formula; space group; system; method; remark; surface energy [J/m²]
Hf3CN; R-3; (10-17) surface; DFT (r2SCAN); -; 2.46
Ag3SnGe3SiP6; Cm; (21-1) surface; r2SCAN+rVV10; may be polar; 1.07